hydroxylated m-HfO2(-111) termination (per nm²: 2.3 terminal OH, 2.3 μ-OH, 2.3 H2O), surface Hf atom (bonded to 8 O; 2.2 Å below the adsorbate-free surface's top heavy atom) beside reacted XeF2 (split into Xe (with no bond to the surface) and 2 × F (on Hf)), surface concentration Γ = 0.76 nm⁻²; PBEsol ΔSCF on r²SCAN+rVV10 geometries (remark: its lab check passed, but had no case like this; its calibration, in a metal, may not carry over; other products may be lower; less sure for a transition metal in a compound); core-level Hf 4f7/2 binding energy (from the vacuum level of the adsorbate-free surface, calibrated to one measured line): 20.59 eV